Calculated properties

crystal, space group, case, functional, energy of formation [eV]
Y₂OS₂, P2₁/c, "neutral missing Y atom, 4e site (0.36, 0.55, 0.25), under Y-rich conditions", DFT (r2SCAN), 9.6
L10 FeNi, P4/mmm, "neutral Ni vacancy, Ni-rich", DFT (r2SCAN), 2.0